With optB88-vdW, we obtain for substitutional arsenic on the selenium site (site 7 of 7) in Nb₂W₂SSe₇ (No. 6) (1 in 14) (remark: doubtful: it includes the strain energy of another functional's geometry) a substitutional energy of 1.7 eV.
Calculations on substitutional zinc on the silicon site in dizirconium silicide (Zr₂Si) (No. 140) (1 in 8) with GGA-PBE (remark: doubtful: it includes the strain energy of another functional's geometry) yield a substitutional energy of 2.0 eV.
With optB88-vdW, we obtain for substitutional boron on the silicon site (site 3 of 3) in SnSi₃Ge₄ (No. 5) (1 in 12) (remark: doubtful: it includes the strain energy of another functional's geometry) a substitutional energy of 0.8 eV.
Calculations on Ta substituting for W in RuWO5 (Pmma) (1 in 4) with RPBE (remark: doubtful: it includes the strain energy of another functional's geometry) yield a substitutional energy of -2.3 eV.